DFT results

rhombohedral Ge₆AsNO₈F₆ in R3 by rev-vdW-DF2 → average electron effective mass 2.44 m₀